## Pt2ZrHfSe8 [C2/m]
PBE+D3(BJ) results
remark: doubtful: the cell and its end members may not have kept one structure
ΔH_mix relative to HfPtSe4 (P2/m) and ZrPtSe4 (P2/m): 0.386 meV/atom